We ran DFT-PBEsol on tetragonal ordered ZrIn0.5Al0.5 in I-4m2 and found that its product of resistivity and electron mean free path, averaged over directions is 20.63 10⁻¹⁶ Ω m², its product of resistivity and electron mean free path in the ab plane is 29.73 10⁻¹⁶ Ω m², its ρ_0λ along c is 12.79 10⁻¹⁶ Ω m² and its Voigt-Reuss-Hill Poisson ratio ν_VRH is 0.325.